DFT results

| formula | space group | case | functional | result |
|---|---|---|---|---|
| monoclinic Cu2SiS3 | - | -1.5% biaxial strain in the (001) plane | DFT-PBEsol | energy relative to the unstrained cell 4.438 meV/atom; mean in-plane stress, positive in tension -2.802 GPa |
| rhombohedral LaAlO3 | R-3c | +2.25% shear strain between [1-100] and [11-20] | DFT-PBEsol | energy relative to the unstrained cell 1.459 meV/atom; shear stress 2.322 GPa |
| Sn3Ge4C | No. 156 | +2% uniaxial strain along [0001], other dimensions held | DFT (r2SCAN) | energy relative to the unstrained cell 4.651 meV/atom; uniaxial stress, positive in tension 3.040 GPa |
| Cu2CdSiSTe2Se | No. 8 | +3.6% shear strain between [100] and [010] | DFT-PBEsol | energy relative to the unstrained cell 1.433 meV/atom; shear stress 0.540 GPa |